DFT results

When Ca2Ir5Ga4 (No. 69) is calculated with r²SCAN (remark: metallic, and in good metals electrons carry most of the heat), the Pugh ratio (K/G) is 2.69, the longitudinal sound velocity is 4.32 km/s, the transverse wave speed cT is 2.15 km/s, the average speed of sound is 2.42 km/s, the TD is 273 K and the amorphous limit of the lattice thermal conductivity is 0.69 W m-1 K-1. When LaPtIn2 (No. 63) is calculated with r²SCAN (remark: metallic, and in good metals electrons carry most of the heat), the Pugh ratio (K/G) is 2.77, the longitudinal sound velocity is 3.58 km/s, the transverse wave speed cT is 1.77 km/s, the average speed of sound is 1.99 km/s, the TD is 206 K and the amorphous limit of the lattice thermal conductivity is 0.48 W m-1 K-1. When Nb2Ni2Ir (P4/mbm) is calculated with r²SCAN (remark: metallic, and in good metals electrons carry most of the heat), the Pugh ratio (K/G) is 2.15, the longitudinal sound velocity is 5.92 km/s, the transverse wave speed cT is 3.17 km/s, the average speed of sound is 3.54 km/s, the TD is 437 K and the amorphous limit of the lattice thermal conductivity is 1.2 W m-1 K-1. We ran r²SCAN on TaMnRh6 (No. 123) (remark: metallic, and in good metals electrons carry most of the heat) and found that its Pugh ratio (K/G) is 1.84, its longitudinal sound velocity is 5.86 km/s, its transverse wave speed cT is 3.29 km/s, its average speed of sound is 3.66 km/s, its TD is 451 K and its amorphous limit of the lattice thermal conductivity is 1.2 W m-1 K-1.